When La₄Ag₂PbGa (#166) (uniaxial strain ε = +1.2% along [112̄0]) is calculated with DFT-PBEsol, the volume is 27 Å³ per atom.
We ran HLE17 on YTaN₂O (#154) (remark: doubtful) and found that its hole mass (harmonic mean over directions) is 1.429 m_e.
When CdZn4S2Se3 (Imm2) is calculated with DFT-HSE06, the calculated smallest direct gap is 2.240 eV and the hole mass (harmonic mean over directions) is 0.382 m_e.
We ran DFT-PBEsol on Ca₄CdSn₂ (#166) (same cell size and shape as Ca₄ZnSn₂) and found that its density of states within about 0.2 eV of the Fermi level is 0.224 states/eV per atom.